Calculated properties

1. B1 BaS: r²SCAN lattice constant a 6.422 Å, mass density 4.248 g/cc, mean distance to the closest neighbouring atom 3.211 Å, shortest S–neighbor distance in the first coordination shell 3.211 Å, maximum first-shell bond length around sulfur 3.211 Å [experiment: a = 6.388 Å (NaCl type, 294 K), density 4.25 g/cm³ (given as specific gravity)]